DFT results

At the r2SCAN+rVV10 level, the band of the up-and-down vibration of H bonded to three Ru (one mode per cell) at the reacting site before the step Br* + H* → HBr (earlier: HBr dissociates at a bond to H) on bare (0001)-oriented Ru (1.0 nm² cell) (remark: such values missed their lab check in r2SCAN+rVV10) shows a harmonic wavenumber of 1138 cm-1 and a harmonic wavenumber with D in place of H of 805 cm-1.
According to rev-vdW-DF2, the band of the rock of CH3 bonded to Si (mixed with the wag of SiH2 bonded to C and Si; the higher in wavenumber of 2 such; 2 modes per cell) at the reacting site after the step SiH3CH3(g) → SiH2CH3* + H* (at two bonded surface atoms (bare Si and bare Si)) on (110)-oriented silicon with hydrogen surface termination outside the reaction site (1.3 nm² cell) (remark: the product may have lower forms) has a harmonic wavenumber (intensity-weighted mean) of 847 cm-1.
At the DFT-r2SCAN level, the magnesium–hafnium complex (Mg_Si–Hf_Si) in beta-Si3N4 (P6_3/m) (charge -2, C1 but nearly Cs symmetry, local vibrational mode: the highest of 4, mostly of atoms other than the defect's Mg) shows a harmonic wavenumber of 1221 cm-1.
According to DFT-PBEsol, the band of the Al-O stretch of OH bonded to two Al (mixed with the motion of the slab's own bonds; 3 modes per cell) at the reacting site after the step O-H* + HfCl4 → O-HfCl3* + HCl on hydroxylated α-Al2O3(0001) slab bearing 15.3 bridging OH per square nanometer of surface (1.4 nm² cell) (remark: such values missed their lab check in r2SCAN+rVV10; the product may have lower forms; less sure, as it couples to atoms that were held) has a harmonic wavenumber (intensity-weighted mean) of 679 cm-1.
According to DFT-PBEsol, the band of the scissor of CH2 bonded to C and Si (one mode per cell) at the reacting site after the step O-H* + Si(nPr)(OMe)3 → O-Si(nPr)(OMe)2* + MeOH on amorphous SiO2 with a surface OH density of 4.1 nm⁻² (1.5 nm² cell) (remark: such values missed their lab check in r2SCAN+rVV10; one small patch, and a learned potential made the glass; the product may have lower forms) has a harmonic wavenumber of 1366 cm-1.
At the r2SCAN+rVV10 level, the band of the O-H stretch of weakly hydrogen-bonded OH bonded to Hf (the higher in wavenumber of 2 such; one mode per cell) at the reacting site after the step O-H* + HfI4 → O-HfI3* + HI on hydroxylated (-111) face of monoclinic-phase HfO2 with singly coordinated OH at 2.3 nm⁻² and bridging OH at 2.3 nm⁻² (1.3 nm² cell) (remark: such values missed their lab check in r2SCAN+rVV10; the product may have lower forms) shows a harmonic wavenumber of 3756 cm-1 and a harmonic wavenumber with D in place of H of 2734 cm-1.
At the DFT-r2SCAN level, the hydrogen–fluorine complex (H_i–F_i) in Ge (at the measured lattice, charge 0, C3v symmetry, local vibrational mode: the highest of 3, mainly a stretch of Ge-H) (remark: the structure may be metastable in r2SCAN; rough, as the stretch pulls hard on its neighbours) shows a harmonic wavenumber of 2060 cm-1, a harmonic wavenumber (64-site cell, one k-point) of 2063 cm-1 and a harmonic wavenumber (D in place of the defect's H) of 1463 cm-1.
According to PBEsol at r2SCAN's lattice, the beryllium–boron complex (Be_Al–B_Al) in AlN (aluminum nitride) (charge -1, C1 symmetry, local vibrational mode: the only one, in a phonon gap) (remark: its lab check passed, but had no case like this) has a harmonic wavenumber of 590 cm-1.
At the RPBE at r2SCAN's lattice level, the carbon–aluminum complex (C_O–Al_In) in bixbyite In2O3 (Ia-3) (charge +4, C1 symmetry, local vibrational mode: the 2nd highest of 7 found about its light atoms, mainly a stretch of O-C) (remark: its lab check passed, but had no case like this; further local modes may be missing) shows a harmonic wavenumber of 1358 cm-1.